First-principles data

compound, symmetry, system, method, remark, result
2H-moly disulfide, P6₃/mmc, "defect pair of Re incorporated on the Mo sublattice and Se incorporated on the S sublattice, 2H polytype, experimental lattice constants, charge state -1", DFT-r2SCAN, -, Bader charge of S (one atom 2.4 Å from the defect's centre) -0.61 e; Bader charge of S (mean over 2 atoms 2.5 Å from the defect's centre) -0.59 e; Bader charge of Mo (one atom 2.6 Å from the defect's centre) 1.23 e; Bader charge of Mo (one atom 2.8 Å from the defect's centre) 1.19 e; Bader charge of S (mean over 2 atoms 3.3 Å from the defect's centre) -0.62 e; Bader charge of Mo (one atom 3.3 Å from the defect's centre) 1.23 e
"zinc-blende ZnS(110) with as many H₂S as top-layer Zn, one in three dissociated to SH and H", -, "surface S atom (bonded to 2 H; accepting an H bond from S, donating an H bond to S; 2.2 Å above the adsorbate-free surface's top heavy atom) beside reacted HBr (split into Br (on Zn) and H (on S)), θ = 0.82 nm⁻²", r²SCAN on r²SCAN+rVV10 geometries, "the surface is metastable, as it has a lower form; other products may be lower", "Bader charge of S (ground state) -0.05 e; Bader charge of S (with the core hole, counting its charge) -0.05 e"
"hydroxylated bixbyite Y2O3(111), with 3.1 bridging OH per nm²", -, "S atom (in C2H5S; bonded to C, and to 2 Y of the surface) of reacted EtSH (split into C2H5S (on Y) and H (on O)), coverage 0.52 per nm²", r²SCAN on r²SCAN+rVV10 geometries, other products may be lower, "Bader charge of S (ground state) -0.74 e; Bader charge of S (with the core hole, counting its charge) -0.38 e; adsorbate's gain of Bader electrons with the core hole (which overstates the charge transfer) 0.23"
cobalt metal, P6₃/mmc, "interstitial S (Sᵢ) diffusion, FM, at the highest saddle point for 3D diffusion, S coordinated by 9 Co", RPBE, -, Bader charge of S -0.64 e; Bader volume of S 11.7 Å³; magnetic moment of S 0.01 μB; change in total magnetic moment from the perfect crystal -3.0 μB
an extra S atom in amorphous WN, -, "in one cell, at the highest saddle of the easiest endless path, with nearby atoms N 1.62, W 2.19, W 2.19, W 2.73 Å away", DFT-r2SCAN, a learned potential made the glass, Bader charge of S 0.01 e; rough partial volume of S 24.5 Å³; largest displacement of a host atom (one of W) 1.61 Å
hydroxylated (0001) surface of α-Al₂O₃ with a bridging OH density of 15.3 nm⁻², -, "S atom (in a molecule with no bond to the surface; bonded to H and C; accepting an H bond from O, donating an H bond to O) of intact adsorbed PhSH, θ = 0.73 nm⁻²", r²SCAN on r²SCAN+rVV10 geometries, -, "Bader charge of S (ground state) -0.01 e; Bader charge of S (with the core hole, counting its charge) -0.04 e; adsorbate's gain of Bader electrons with the core hole (which overstates the charge transfer) 0.12"
pentatitanium trisilicide, P6₃/mcm, "bound S–vacancy pair, with the vacancy on the Ti site,, most stable of the nonequivalent Ti vacancy sites, S neighboring 5 Ti", DFT-r2SCAN, -, Bader charge of S -1.36 e; Bader volume of S 19.9 Å³